Computed values

PBEsol ΔSCF on r²SCAN+rVV10 geometries gives a Cl atom (in C4H9Cl2HfO; bonded to Hf; one of 2 alike) of the adsorbed product of the step O-HfCl3* + tBuOH → O-HfCl2(OtBu)* + HCl (earlier: HfCl4 binds at O-H and loses Cl as HCl) on α-cristobalite SiO2(101) with 4.9 single silanols per nm² (coverage 0.61 per nm²) (remark: not checked against measurements; the product may have lower forms) a chemical shift ΔEb of the chlorine 2p3/2 binding energy relative to chlorine bonded to hafnium in HfCl4 vapour of -1.74 eV.

r²SCAN-D4//ωB97X-D3(BJ) gives the bimolecular gas-phase exchange MoOF4 + AlCl3 → MoOClF3 + AlCl2F (remark: not checked against measurements) a ΔrH(298 K) of -4.0 kJ mol⁻¹.

r²SCAN predicts that an In atom (bonded to 5 O at 2.05 to 2.32 Å) in non-crystalline InGaZnO4 (pristine, quenched model 4) (remark: such values missed their lab check, which had only other elements; a learned potential made the glass) has a C_Q (e²qQ/h) of ¹¹⁵In of 387 MHz and an EFG asymmetry parameter η of 0.58.

rev-vdW-DF2 predicts that CoH adsorbed on Al/Co-terminated CoAl(110) has a shortest Co(adsorbate)–Co(surface) bond length of 2.20 Å, a nearest-neighbour Co_ads–Al_surf distance of 2.50 Å, a nearest-neighbour H_ads–Co_surf distance of 1.57 Å and a Co-H bond length of the adsorbed species of 1.82 Å.

HSE06 on r²SCAN+rVV10 geometries predicts that Y-doped wurtzite Al0.75Sc0.25N with Y on 8.33% of cation sites (film orientation (0001), -2% biaxial strain, Al32Sc12Y4N48 simulation cell, one quasi-random structure) (remark: this method missed its lab check) has a calculated band-gap energy (counting any defect levels) of 4.63 eV.

r²SCAN ΔSCF on r²SCAN+rVV10 geometries predicts that a Hf atom (in C13H17HfO; bonded to O and 10 C, and to 2 Ru of the surface) of reacted Hf(MeCp)2Me(OMe) (split into C13H17HfO (on Ru) and CH3 (on Ru)) on bare Ru(0001) slab (adsorbed at an areal density of 0.63/nm²) (remark: not checked against measurements; other products may be lower; less sure for a transition metal in a compound) has a core-level Hf 4f7/2 binding-energy shift (relative to Hf bonded to O and 11 C in gaseous Hf(MeCp)2Me(OMe), after adding the adsorbate-free surface's work function) of -0.01 eV, an initial-state part of the Hf 4f7/2 shift (relative to Hf bonded to O and 11 C in gaseous Hf(MeCp)2Me(OMe), after adding the adsorbate-free surface's work function) of 2.37 eV and a final-state (screening) part of the Hf 4f7/2 shift (relative to Hf bonded to O and 11 C in gaseous Hf(MeCp)2Me(OMe), after adding the adsorbate-free surface's work function) of -2.38 eV.

r²SCAN+rVV10 predicts that Y/Ti co-doped Hf0.5Zr0.5O2 (6.25/3.12 cat.%, antipolar o-phase, Pbca) with 1.56% of its O sites vacant for charge balance (unstressed, disorder represented by a single Zr15Hf14Y2TiO63 quasirandom cell) (remark: not checked against measurements) has a shortest pseudocubic lattice parameter of 5.039 Å, a median of the three pseudocubic lattice parameters of 5.069 Å and a longest pseudocubic axis of 5.248 Å.

r²SCAN gives the Nb interstitial in diamond cubic elemental silicon (space group Fd-3m) (net spin moment: 3 μB for charge +2, 2 μB for charge +1) a configuration coordinate displacement ΔQ for the +2/+1 transition of 0.82 amu^½ Å and a max. atomic displacement, +2/+1 of 0.05 Å.

HSE06 ΔSCF on r²SCAN+rVV10 geometries gives a C atom (bonded to 2 H, O and C; one of 4 alike) of intact adsorbed Si(OEt)4 on bare α-Al2O3(0001) (coverage 0.73 per nm²) (remark: its lab check passed, but had no case like this) a BE(C 1s) relative to E_vac of the surface prior to adsorption (single-line experimental calibration) of 292.16 eV.

HSE06 on r²SCAN geometries gives a Zn atom (bonded to 4 O at 1.92 to 2.12 Å) in amorphous In-Ga-Zn oxide (In:Ga:Zn = 3:1:2) (defect-free, quenched sample 7) (remark: such values missed their lab check; a learned potential made the glass) a ⁶⁷Zn quadrupolar coupling constant C_Q of -28.7 MHz.

HSE predicts that the Ga vacancy complexed with N incorporated on the As sublattice in zinc-blende gallium(III) arsenide (charge -2, spin 1/2, about C1 symmetry, nucleus: N with 3 Ga at 1.92 Å, part of the defect, 4.27 Å from the atom with the most spin) has a ¹⁴N Fermi contact hyperfine constant of -0.02 MHz, a nitrogen-14 anisotropic hyperfine parameter (A∥ − a)/2 of 0.13 MHz, a ¹⁴N quadrupole coupling constant e²qQ/h of -3.64 MHz, an EFG asymmetry parameter η of 0.04, a site spin magnetisation (Voronoi-cell integration) of 0.003 electrons and a spin-up minus spin-down p occupation in the atom's PAW sphere of 0.002 electrons.

harmonic transition-state theory on optB88-vdW//rev-vdW-DF2 predicts that WCl2* → WCl* + Cl* on the Si-terminated tetragonal WSi2(112) surface (remark: the same calculation in rev-vdW-DF2 missed its lab check on barriers) has a decadic logarithm of the forward rate coefficient in s⁻¹ at 200 °C of 12.4, a decadic logarithm of the forward rate coefficient in s⁻¹ at 300 °C of 12.4, a decadic logarithm of the forward rate coefficient in s⁻¹ at 400 °C of 12.4 and a log10 of the reverse rate constant in s⁻¹ at 300 °C, per site at unit coverages of 8.5.

rev-vdW-DF2 predicts that the reaction SiHCl2* → SiHCl* + Cl* on Si-terminated ZrSi2(021) (axes c < a < b) (remark: this method missed its lab check) has an activation barrier relative to the adsorbed reactant of 0.34 eV.

LAK ΔSCF on r²SCAN geometries predicts that an O atom (of a hydroxyl; neighbours Ga at 1.89 Å (which has 4 O), In at 2.31 Å (6 O); H at 1.003 Å; 1.0 Å from the defect) at interstitial H (charge -1; as a hydroxyl; nearest metals Ga at 2.3 Å, In at 2.5 Å, Ga at 2.6 Å, In at 2.8 Å and Ga at 2.9 Å) in amorphous In-Ga-Zn-O (In:Ga:Zn = 1:2:1) (remark: a learned potential made the glass; it may ionize in a larger cell; metals trap two of the electrons, and in HSE06 such forms are almost never as stable as charge +1; includes a lasting rearrangement of the glass; without the cell's charged background, about 0.2 eV higher per unit of positive charge) has an O 1s chemical shift in binding energy, referenced to the average of all O sites in the defect-free film of 1.22 eV.

r²SCAN predicts that GaN (P63mc) with Te on 1.39% of the N sites (6.1×10²⁰ cm⁻³) (periodic array of neutral dopants, at the undoped r2SCAN lattice) (remark: not checked against measurements) has a mean Δa/a0 (free cell) of 0.567 %, a Δc/c upon cell relaxation of 0.649 %, a relative change in lattice parameter perpendicular to c at zero stress of 0.526 %, a relative change in lattice parameter per unit dopant concentration of 9.29 Å³ and a calculated bandgap shift caused solely by the dopants' lattice strain of -0.118 eV.

r²SCAN-D4//ωB97X-D3(BJ) predicts that gaseous BH3(PH3) (name: trihydrido(phosphine)boron) (remark: not checked against measurements; the ion is at best metastable) has a VDE (anion optimizes to a loose complex of fragments) of 2.61 eV.

r²SCAN on HSE06 geometries predicts that Al on Hf's site next to N on O's site in monoclinic HfO2 (space group P21/c) (charge +1, spin 1/2, on the O site with 3 Hf at a mean 2.08 Å, about C1 symmetry, nucleus: O with 3 Hf at 2.05 to 2.13 Å, 2.64 Å from the atom with the most spin) (remark: this charge is never the stable one; in a test radical the isotropic part was over 25% off the all-electron value) has an isotropic ¹⁷O HFCC of -14.8 MHz and a ¹⁷O anisotropic hfi parameter (A∥ − a)/2 of -3.41 MHz.

DD-PBE0 on HSE06 geometries gives interstitial Ga in zinc-blende GaP (space group F-43m) (charge 0, spin 1/2, about Cs symmetry, nucleus: P with 5 Ga at 2.37 to 2.62 Å, 2.43 Å from the atom with the most spin, mean of 2 alike) (remark: this charge is never the stable one; the state is in doubt) a site spin magnetisation (Voronoi-cell integration) of 0.039 electrons.

HSE06 ΔSCF predicts that a Si atom (bonded to 2 O at 1.58 to 1.59 Å, 1 H at 1.67 Å and 1 Si at 2.34 Å; bonded to the added H; 1.1 Å into the Si from the interface) at a regular Si-Si bond with added H (charge +1; 1.9 Å into the Si from the interface) in a stack of SiO2-covered Si(001) (model #2) (remark: atoms' shifts narrowly missed their lab check; one small model of the interface; the frozen core made Si's shifts 12% too large in test molecules) has a Si 2p binding energy shift with respect to the average in the interior of defect-free silicon of 2.96 eV.

CCSD(T)//ωB97X-D3(BJ) gives the gas-phase dissociative electron attachment e⁻ + PH2Ph → PHPh + H⁻ (remark: not checked against measurements) a 0 K thermochemical limit for the reaction of 2.53 eV.

RPBE ΔSCF on r²SCAN+rVV10 geometries predicts that a surface N atom (bonded to 5 Ti, and to Mo of the adsorbate; level with the adsorbate-free surface's top heavy atom) beside intact adsorbed MoF6 on bare (100) face of TiN (adsorbed at an areal density of 0.86/nm²) (remark: its lab check passed, but had no case like this) has a N 1s core-level binding energy (CLBE, Fermi-level reference, aligned to one measured peak) of 397.29 eV and a ΔBE(N 1s) vs. the substrate peak of 0.07 eV.

GGA-PBEsol gives niobium metal (space group Im-3m) (under (112)[-1-11] shear, all other stress components relaxed) a τ_true at shear strain γ = 14% of 5.56 GPa, a τ_true at shear strain γ = 17.5% of 6.65 GPa, a τ_true at shear strain γ = 19.2% of 6.94 GPa, a τ_true at shear strain γ = 21% of 7.01 GPa, a τ_true at shear strain γ = 22.8% of 6.78 GPa and a τ_true at shear strain γ = 24.5% of 6.24 GPa.

transition-state theory on optB88-vdW//r²SCAN+rVV10 predicts that the reaction RuCp2 → C10H9Ru* + H* (by C-H scission; RuCp2 = bis(cyclopentadienyl)ruthenium) at a full inhibitor layer of 3-hexyne (bound by hexyne → C6H9* + ½ H2; 2.7 per nm²) on bare Cu(111) (1.48 nm² cell, gas at 10 Pa) (remark: not checked against measurements; an unconfirmed saddle; the inhibitors move aside, over an unknown barrier; with estimated vibrations) has an Arrhenius activation energy at 250 °C, relative to the adsorbed state of 1.98 eV, a log10 of the rate constant from the adsorbed state in s⁻¹ at 250 °C of -6.4, a log10 of the reverse rate constant in s⁻¹ at 250 °C of 4.9 and a base-10 logarithm of the reactive sticking coefficient, 250 °C of -17.0.

r²SCAN-D4//ωB97X-D3(BJ) predicts that the gas-phase dissociative ionization e⁻ + Al(vinyl) → Al⁺ + C2H3 + 2 e⁻ (remark: not checked against measurements) has a 0 K thermochemical limit for the reaction of 9.32 eV.

harmonic transition-state theory on rev-vdW-DF2 predicts that the surface reaction NH3_ads + I_ads → NH2_ads + HI_ads on Al-terminated Al3Ti(110) (remark: this method missed its lab check on barriers; a lower minimum lies just before the saddle) has a log10(kf/s⁻¹) at 200 °C, per site at unit coverages of -1.8, a log10(kf/s⁻¹) at 300 °C, per site at unit coverages of 0.5 and a log10(kf/s⁻¹) at 400 °C, per site at unit coverages of 2.2.

ωB97M-V//ωB97X-D3(BJ) gives gaseous AlF3(NCMe) (name: (acetonitrile)trifluoroaluminium) a C 2p character of the excess-electron orbital in the relaxed anion of 37 %, a N 2p character of the excess-electron orbital in the relaxed anion of 36 %, a C 2s character of the excess-electron orbital in the relaxed anion of 12 %, a H 1s character of the excess-electron orbital in the relaxed anion of 5 %, an excess-electron MO fraction outside the free atoms' occupied AO shells (optimized anion) of 7 % and an excess-electron orbital RMS radius (optimised anion) of 1.7 Å.

B2GP-PLYP-D3(BJ)//ωB97X-D3(BJ) gives the gas-phase dissociative electron attachment e⁻ + GeCl2(NHMe2) → GeCl(NHMe2) + Cl⁻ (remark: not checked against measurements) a 0 K thermochemical limit for the reaction of 0.64 eV.

r²SCAN+rVV10//rev-vdW-DF2 predicts that Rh(C2H5)Cl2* dissociation into RhCl2* and C2H5* on the Al/Rh-terminated RhAl(110) surface (remark: this method puts whole depositions too far uphill) has a reaction energy for separately adsorbed reactants and products of -0.05 eV.

r²SCAN+rVV10//rev-vdW-DF2 predicts that niobium disilicide(10-12) surface (space group P6422) (outer planes as cut: Nb/Nb/Si/Si at depths of 0.0/0.4/0.5/0.8 Å) (remark: not checked against measurements) has a surface formation energy (at mid-range chemical potentials) of 3.06 J m⁻².

transition-state theory with Eckart tunneling on r²SCAN-D4//ωB97X-D3(BJ) gives the gas-phase reaction SiCl3(CH2CH2CH3) + Si(NH2)4 → Si(NH2)3(NHSiCl2(CH2CH2CH3)) + HCl (second reactant: a molecular model of an amino group; surface modeled: silicon nitride) (remark: not checked against measurements) a log10 of the high-pressure-limit rate constant (cm³ molecule⁻¹ s⁻¹) at 100 °C of -19.5, a log10 of the high-pressure-limit rate constant (cm³ molecule⁻¹ s⁻¹) at 200 °C of -18.8, a log10 of the high-pressure-limit rate constant (cm³ molecule⁻¹ s⁻¹) at 300 °C of -18.3 and a log10 of the high-pressure-limit rate constant (cm³ molecule⁻¹ s⁻¹) at 400 °C of -17.9.

RPBE//rev-vdW-DF2 gives V7Al45 (space group C2/m) (remark: not checked against measurements) a harmonic formation free energy at 200 °C of -0.132 eV atom⁻¹, a harmonic formation free energy at 300 °C of -0.128 eV atom⁻¹ and a harmonic formation free energy at 400 °C of -0.124 eV atom⁻¹.

r²SCAN+rVV10//rev-vdW-DF2 predicts that the reaction Rh(C2H4)2(Cp)* → Rh(cyclo[CCHCHCHCH])(C2H4)2* + H* on Rh(111) precovered with 3.8 NH per nm² (in-plane cell area 1.57 nm²) (remark: the same calculation in rev-vdW-DF2 missed its lab check on clean surfaces' barriers; the slab's lower magnetic state isn't used) has an activation barrier relative to the adsorbed reactant of 0.58 eV and a coverage-induced shift of the transition-state energy from its clean-surface value, both relative to the gas phase of 0.54 eV.